MS2 gives MnP-type PdGe (at 2.5 GPa) a density of states N(E) averaged over approximately EF ± 0.2 eV of 0.237 states/eV per atom.

r2SCAN+rVV10 predicts that hafnium tungsten silicide (Hf6WSi) (space group Pm-3) has a density of states N(E) averaged over approximately EF ± 0.2 eV of 1.560 states/eV per atom.

GGA-PBEsol gives the Rh-Mn-Ag compound RhMn3Ag2 (space group Pm) a density of states N(E) averaged over approximately EF ± 0.2 eV of 0.690 states/eV per atom, a spin polarisation of the electronic states near the Fermi level of -12.83 % and a maximum site-projected spin moment of 3.724 Bohr magnetons.

GGA-PBEsol predicts that the Mo-Co compound Mo2Co (space group I4/mcm) (uniaxial strain ∥ [110]: -1.5%) has a density of states N(E) averaged over approximately EF ± 0.2 eV of 1.065 states/eV per atom, a strain-induced change in total energy of 2.674 meV per atom and a uniaxial normal stress (compression negative) of -4.324 GPa.

TPSS gives α-Ta2C (space group P-3m1) a density of states N(E) averaged over approximately EF ± 0.2 eV of 0.236 states/eV per atom and a mean Fermi speed of 4.572 10⁵ m/s.

OFR2 predicts that the In-Sn compound In3Sn4 (space group C2/m) (cell parameters taken from Au3Sn4) has a density of states N(E) averaged over approximately EF ± 0.2 eV of 0.433 states/eV per atom.

DFT-LDA predicts that tungsten nitride (WN2) (space group R-3m) has a density of states N(E) averaged over approximately EF ± 0.2 eV of 0.346 states/eV per atom and a mean Fermi speed of 5.344 10⁵ m/s.

vdW-DF predicts that titanium vanadium ruthenium silicide (Ti3VRu2Si4) (space group Amm2) has a density of states N(E) averaged over approximately EF ± 0.2 eV of 0.656 states/eV per atom, a spin polarisation of the electronic states near the Fermi level of 5.94 % and a maximum site-projected spin moment of 0.899 Bohr magnetons.

r2SCAN meta-GGA predicts that the Mn-Pt compound MnPt7 (space group Cmmm) has a density of states N(E) averaged over approximately EF ± 0.2 eV of 1.023 states/eV per atom, a spin polarisation of the electronic states near the Fermi level of 13.70 % and a maximum site-projected spin moment of 3.928 Bohr magnetons.

r2SCAN meta-GGA predicts that yttrium selenide (YSe) (space group P63mc) has a density of states N(E) averaged over approximately EF ± 0.2 eV of 1.730 states/eV per atom, a mean Fermi speed of 1.563 10⁵ m/s and an energy relative to the rock-salt phase of 522.6 meV per atom.

HISS predicts that barium niobium phosphide (BaNbP2) (space group R-3m) has a density of states N(E) averaged over approximately EF ± 0.2 eV of 0.498 states/eV per atom and a mean Fermi speed of 4.806 10⁵ m/s.

HSE06 hybrid DFT predicts that PtWS4 (space group R-3m) has a density of states N(E) averaged over approximately EF ± 0.2 eV of 0.115 states/eV per atom.

r2SCAN-L predicts that Cu6Pb (space group R-3m) has a density of states N(E) averaged over approximately EF ± 0.2 eV of 0.316 states/eV per atom.

vdW-DF-C09 predicts that the Mn-Ir-Al compound MnIr3Al2 (space group P-3m1) (at 15 GPa) has a density of states N(E) averaged over approximately EF ± 0.2 eV of 0.331 states/eV per atom, a spin polarisation of the electronic states near the Fermi level of 96.06 % and a maximum site-projected spin moment of 3.356 Bohr magnetons.

PBEsol+SOC gives La2Y2In2O (space group I4/mmm) (remark: doubtful: the average over energy may be far from the value at the Fermi level itself, and can even change the other way) a density of states N(E) averaged over approximately EF ± 0.2 eV of 0.694 states/eV per atom.

DFT-LDA gives MoRh3Al2 (space group P4/mmm) (+1.5% uniaxial strain along [001]) (remark: doubtful: the average over energy may be far from the value at the Fermi level itself, and can even change the other way) a density of states N(E) averaged over approximately EF ± 0.2 eV of 0.418 states/eV per atom.

DFT-LDA predicts that the Y-Zn-Al compound Y2ZnAl (space group P4/mmm) has a density of states N(E) averaged over approximately EF ± 0.2 eV of 0.609 states/eV per atom and a mean Fermi speed of 3.251 10⁵ m/s.

GGA-PBEsol gives titanium telluride (Ti2Te3) (space group R-3) (-1.5% (10-10) biaxial strain) a density of states N(E) averaged over approximately EF ± 0.2 eV of 0.655 states/eV per atom, a strain-induced change in total energy of 4.249 meV per atom and a half-trace of the in-plane stress tensor (compression negative) of -1.961 GPa.

rVV10 gives copper silver iridium bromide (CuAgIrBr6) (space group R3) (+2.4% (0001) biaxial strain) a density of states N(E) averaged over approximately EF ± 0.2 eV of 0.901 states/eV per atom, a strain-induced change in total energy of 6.354 meV per atom and a half-trace of the in-plane stress tensor (compression negative) of 1.613 GPa.

vdW-DF-cx predicts that Mo4GeC2P (space group P-6m2) has a density of states N(E) averaged over approximately EF ± 0.2 eV of 0.656 states/eV per atom.

r2SCAN+rVV10 gives titanium chromium nitride (Ti4CrN4) (space group I4/m) a density of states N(E) averaged over approximately EF ± 0.2 eV of 0.384 states/eV per atom, a spin polarisation of the electronic states near the Fermi level of -20.24 % and a maximum site-projected spin moment of 1.990 Bohr magnetons.

r2SCAN meta-GGA gives the Fe-Pt-Ni compound FePt2Ni (space group I4/mmm) a density of states N(E) averaged over approximately EF ± 0.2 eV of 0.817 states/eV per atom, a mean Fermi speed of 3.430 10⁵ m/s, a spin polarisation of the electronic states near the Fermi level of -62.97 % and a maximum site-projected spin moment of 3.358 Bohr magnetons.

WC gives Fe3Al (space group Fm-3m) (+2% biaxial strain in the (111) plane, other dimensions held) a density of states N(E) averaged over approximately EF ± 0.2 eV of 0.936 states/eV per atom, a mean Fermi speed of 2.529 10⁵ m/s, a spin polarisation of the electronic states near the Fermi level of -51.52 % and a maximum site-projected spin moment of 2.368 Bohr magnetons. When unstrained Fe3Al (Fm-3m) is measured, the ordered moment is 2.14 μB (for Fe, Fe I site).

rev-vdW-DF2 predicts that the Ca-La-Ir-Zn compound CaLaIrZn (space group Amm2) (uniaxial strain ∥ [001]: -0.75%) has a density of states N(E) averaged over approximately EF ± 0.2 eV of 0.684 states/eV per atom and a mean Fermi speed of 3.577 10⁵ m/s.

GGA-PBEsol predicts that tungsten silicide (W2Si) (space group P-31m) (+1% (0001) biaxial strain) has a density of states N(E) averaged over approximately EF ± 0.2 eV of 0.414 states/eV per atom, a strain-induced change in total energy of 1.360 meV per atom and a half-trace of the in-plane stress tensor (compression negative) of 1.052 GPa.

LAK gives the Ca-Rh-Sn compound Ca4RhSn3 (space group Pmm2) a density of states N(E) averaged over approximately EF ± 0.2 eV of 0.512 states/eV per atom.

rev-vdW-DF2 predicts that magnesium nickel silicide (Mg2Ni3Si) (space group R-3m) has a density of states N(E) averaged over approximately EF ± 0.2 eV of 0.387 states/eV per atom.

r2SCAN+rVV10 gives the Zr-Ni-Cu compound Zr2Ni2Cu (space group C2/c) a density of states N(E) averaged over approximately EF ± 0.2 eV of 0.786 states/eV per atom.

GGA-PBEsol predicts that the La-Zn-Cu compound La2Zn2Cu (space group C2/m) has a density of states N(E) averaged over approximately EF ± 0.2 eV of 0.801 states/eV per atom, a GH of 15.92 GPa, a Young's modulus (Voigt–Reuss–Hill average) of 43.60 GPa, a ν_VRH of 0.369, a longitudinal sound velocity vl (polycrystalline) of 3.297 km/s and a transverse sound velocity vt of the polycrystalline aggregate of 1.501 km/s.

r2SCAN+rVV10 predicts that the Mg-Ti-Fe compound MgTiFe4 (space group F-43m) (remark: doubtful) has a density of states N(E) averaged over approximately EF ± 0.2 eV of 0.985 states/eV per atom, a spin polarisation of the electronic states near the Fermi level of -64.25 %, a GH of 65.75 GPa, a Young's modulus (Voigt–Reuss–Hill average) of 163.9 GPa, an elastic modulus C11 of 168.1 GPa and an elastic modulus C12 of 77.35 GPa.

r2SCAN meta-GGA predicts that the Ca-Mg-Hg-Ga compound Ca2MgHg4Ga3 (space group P-4m2) has a density of states N(E) averaged over approximately EF ± 0.2 eV of 0.373 states/eV per atom.

MS-B86bl predicts that Mo4CuGeC2 (space group P-6m2) (cell parameters taken from Mo4AuGeC2) has a density of states N(E) averaged over approximately EF ± 0.2 eV of 0.602 states/eV per atom.